First-principles data

r2SCAN molecular dynamics run on OH-terminated Si(111), recoil ejection of Si from the surface, 0 K, 1.15 nm² cell, one trajectory: Si kicked outward along the normal with 13.62 eV, 4 Si-Si bonds to the surface, 2.92 Å below the topmost atom finished: gain in potential energy (at 5.67 fs) = 1.32 eV, gain in potential energy (at 11.76 fs) = 3.28 eV, gain in potential energy (at 17.34 fs) = 4.91 eV, gain in potential energy (at 25 fs) = 6.51 eV, gain in potential energy (at 33.74 fs) = 7.21 eV, gain in potential energy (at 42.36 fs) = 7.84 eV
r2SCAN molecular dynamics run on m-HfO2(-111) surface, modified from bare by replacing O with 2 Cl (0.8 nm⁻²), recoil ejection of HfCl from the surface, Hf at z_top − 2.45 Å (z_top = highest atom), HfCl kicked as one unit along the outward normal with its shared ligands, bonded to the surface via 6 Hf-O and 1 Cl-Hf, A = 1.31 nm², T = 0 K, 19.76 eV recoil, single trajectory finished: gain in potential energy (at 13.88 fs) = 2.12 eV, gain in potential energy (at 25.47 fs) = 3.98 eV, gain in potential energy (at 40.42 fs) = 5.65 eV, gain in potential energy (at 56.65 fs) = 7.66 eV, gain in potential energy (at 73.54 fs) = 9.38 eV, gain in potential energy (at 93.47 fs) = 10.50 eV
r2SCAN molecular dynamics run on initially clean Al(111) with 7.3 F atoms added per nm², recoil ejection of AlF from the surface, AlF kicked as a unit along the outward surface normal, shared ligands included, bound by 7 Al-Al and 1 F-Al bonds, Al 4.69 Å below the topmost atom, 0.83 nm² supercell, T = 0 K, one 5.364 eV recoil trajectory finished: gain in potential energy (at 126.13 fs) = 4.03 eV, gain in potential energy (at 168.63 fs) = 4.21 eV, gain in potential energy (at 224.2 fs) = 4.26 eV, gain in potential energy (at 289.58 fs) = 4.19 eV, gain in potential energy (at 358.23 fs) = 4.24 eV
r2SCAN molecular dynamics run on initially clean Cu(111) with 9.1 F atoms added per nm², recoil ejection of Cu from the surface, outward normal kick of 5.908 eV, Cu site with 9 Cu-Cu and 2 Cu-F bonds to the surface, 1.33 Å down from the uppermost atom, 0.66 nm² surface cell at 0 K, one trajectory (remark: may be off, as the trajectory didn't conserve energy well) finished: gain in potential energy (at 13.79 fs) = 0.50 eV, gain in potential energy (at 25.24 fs) = 0.77 eV, gain in potential energy (at 39.91 fs) = 1.29 eV, gain in potential energy (at 55.65 fs) = 2.37 eV, gain in potential energy (at 70.11 fs) = 2.98 eV, gain in potential energy (at 89.39 fs) = 3.51 eV
r2SCAN molecular dynamics run on fluorinated α-Al2O3(0001), with 5.1 terminal F and 5.1 bridging F per nm², recoil ejection of F from the surface, kick along the outward normal to the F atom, which has 3 F-Al bonds to the surface and lies 2.33 Å below the highest atom, 1.37 nm² cell at 0 K, one trajectory after a recoil of 14.99 eV finished: gain in potential energy (at 4.41 fs) = 0.92 eV, gain in potential energy (at 9.07 fs) = 3.12 eV, gain in potential energy (at 13.39 fs) = 5.34 eV, gain in potential energy (at 19.45 fs) = 6.29 eV, gain in potential energy (at 26.44 fs) = 6.74 eV, gain in potential energy (at 35.99 fs) = 7.97 eV
r2SCAN molecular dynamics run on β-Si3N4(0001) with 6.0 NH2 and 6.0 NH per nm² after 4.0 NH2 per nm² were exchanged for F, one impact of a neutral 25 eV Ar atom, θ = 0° from the surface normal, impact parameter b = 1.43 Å (F, depth 0.2 Å) and 1.64 Å (H, depth 0.8 Å), T_slab = 0 K, depth = 0 at the topmost host atom, negative above (remark: one trajectory, not a mean) finished: gain in potential energy (at 41.9 fs) = 11.78 eV, gain in potential energy (at 64.4 fs) = 16.78 eV, gain in potential energy (at 120.1 fs) = 12.73 eV, gain in potential energy (at 165.5 fs) = 7.62 eV, gain in potential energy (at 202.3 fs) = 8.80 eV, gain in potential energy (at 237 fs) = 6.46 eV
r2SCAN molecular dynamics run on α-quartz (SiO2) (0001) with 9.7 geminal SiOH/nm², 0.7 OH/nm² replaced by Cl, recoil ejection of SiCl(OH) from the surface, single 21.83 eV recoil event, entire SiCl(OH) fragment knocked perpendicularly away from the surface, initially held by 2 Si–O bonds with its Si atom 1.60 Å lower than the highest atom, lateral cell area 1.44 nm², 0 K finished: gain in potential energy (at 7.49 fs) = 2.43 eV, gain in potential energy (at 15.15 fs) = 5.42 eV, gain in potential energy (at 24.83 fs) = 8.62 eV, gain in potential energy (at 35.63 fs) = 11.32 eV, gain in potential energy (at 50.92 fs) = 13.90 eV, gain in potential energy (at 68.92 fs) = 15.33 eV
r2SCAN molecular dynamics run on Mo(110), with half a layer of O in threefold hollows (2×1), one impact of a neutral 35 eV Ar atom, incident along the normal, aimed at a point 0.1 Å from the highest Mo atom, on a line that passes 1.77 Å from O 1.1 Å above the top and 1.78 Å from O 1.1 Å above the top, slab at 0 K, depths below the host's highest atom, negative above it (remark: one trajectory, not a mean) finished: gain in potential energy (at 33.9 fs) = 6.10 eV, gain in potential energy (at 43.3 fs) = 9.17 eV, gain in potential energy (at 52.4 fs) = 12.45 eV, gain in potential energy (at 61.5 fs) = 11.26 eV, gain in potential energy (at 79.6 fs) = 14.67 eV, gain in potential energy (at 88.6 fs) = 15.06 eV
r2SCAN molecular dynamics run on bare W(110), one impact of a neutral 50 eV Ar atom, incident at 55° from the normal, on a line that passes 1.28 Å from W at the top and 1.59 Å from W at the top, slab at 0 K, depths below the host's highest atom, negative above it (remark: one trajectory, not a mean) finished: gain in potential energy (at 26 fs) = 2.27 eV, gain in potential energy (at 30.4 fs) = 8.76 eV, gain in potential energy (at 33.3 fs) = 13.79 eV, gain in potential energy (at 44.7 fs) = 4.24 eV, gain in potential energy (at 62.7 fs) = 3.12 eV, gain in potential energy (at 84.8 fs) = 3.07 eV
r2SCAN molecular dynamics run on bare Ge(100), with buckled dimers (p(2×2)), one impact of a neutral 50 eV Ar atom, incident along the normal, aimed at a point 0.1 Å from the middle of the widest gap between the top atoms, on a line that passes 1.88 Å from Ge 1.6 Å below the top and 0.26 Å from Ge 3.0 Å below the top, slab at 0 K, depths below the host's highest atom, negative above it (remark: one trajectory, not a mean) finished: gain in potential energy (at 28.4 fs) = 33.24 eV, gain in potential energy (at 58.1 fs) = 8.54 eV, gain in potential energy (at 84.4 fs) = 21.10 eV, gain in potential energy (at 122.5 fs) = 15.37 eV, gain in potential energy (at 147.9 fs) = 15.23 eV, gain in potential energy (at 188.5 fs) = 13.33 eV
r2SCAN molecular dynamics run on unpassivated a-InGaZnO4, one impact of a neutral 15 eV Ar atom, incident along the normal, aimed at a point 0.1 Å from the middle of the widest gap between the top atoms, trajectory axis 1.13 Å from O sitting 1.8 Å below the top and 1.83 Å from Zn sitting 2.4 Å below the top, slab temperature 0 K, depth below the host's uppermost atom (above it counts as negative) (remark: the total energy wasn't well conserved; one trajectory, not a mean; a learned potential made the glass) finished: gain in potential energy (at 58 fs) = 6.08 eV, gain in potential energy (at 87.4 fs) = 8.29 eV, gain in potential energy (at 165.4 fs) = 8.13 eV, gain in potential energy (at 228.4 fs) = 7.34 eV, gain in potential energy (at 270.4 fs) = 7.38 eV, gain in potential energy (at 312.4 fs) = 6.48 eV
r2SCAN molecular dynamics run on bare MgO(100), one impact of a neutral 35 eV Ar atom, incident along the normal, aimed at a point 0.1 Å from the highest Mg atom, on a line that passes 0.10 Å from Mg at the top and 0.09 Å from O 2.1 Å below the top, slab at 0 K, depths below the host's highest atom, negative above it (remark: the total energy wasn't well conserved; one trajectory, not a mean) finished: gain in potential energy (at 208.3 fs) = 11.15 eV
r2SCAN molecular dynamics run on bare zinc-blende ZnS(110), recoil ejection of Zn from the surface, individual trajectory of zinc recoiling perpendicularly outward from 0.56 Å below the slab's highest atom, initial kinetic energy 7.413 eV, 3 Zn–S bonds to the surface, 0 K, 1.22 nm² cell finished: gain in potential energy (at 125.52 fs) = 6.38 eV, gain in potential energy (at 180.72 fs) = 6.39 eV
r2SCAN molecular dynamics run on F-modified monolayer MoS2 (5.7 F/nm²), recoil ejection of MoF6S2 from the surface, one run with MoF6S2 recoiling as a unit at an initial 0.5506 eV along the outward normal, bound to the surface by 1 Mo–S bond, its Mo starting 2.59 Å below the uppermost atom, 1.40 nm² supercell at 0 K finished: gain in potential energy (at 86.5 fs) = 0.14 eV, gain in potential energy (at 191.11 fs) = 0.28 eV, gain in potential energy (at 338.22 fs) = 0.36 eV
r2SCAN molecular dynamics run on clean (10-10) surface of ruthenium, recoil ejection of Ru from the surface, 0 K, 0.92 nm² cell, one trajectory: Ru kicked outward along the normal with 8.884 eV, 10 Ru-Ru bonds to the surface, 0.68 Å below the topmost atom finished: gain in potential energy (at 14.19 fs) = 1.00 eV, gain in potential energy (at 26.07 fs) = 1.63 eV, gain in potential energy (at 40.78 fs) = 1.87 eV, gain in potential energy (at 53.41 fs) = 2.53 eV, gain in potential energy (at 69.92 fs) = 3.93 eV, gain in potential energy (at 89.43 fs) = 5.46 eV
r2SCAN molecular dynamics run on fluorinated anatase TiO2(101), with 5.2 terminal F and 5.2 bridging F per nm², recoil ejection of F from the surface, kick along the outward normal to the F atom, which has 1 F-Ti bond to the surface and is outermost, 1.16 nm² cell at 0 K, one trajectory after a recoil of 6.392 eV finished: gain in potential energy (at 7.02 fs) = 1.68 eV, gain in potential energy (at 15.72 fs) = 3.47 eV, gain in potential energy (at 27.25 fs) = 4.67 eV, gain in potential energy (at 39.7 fs) = 5.15 eV, gain in potential energy (at 57.43 fs) = 5.27 eV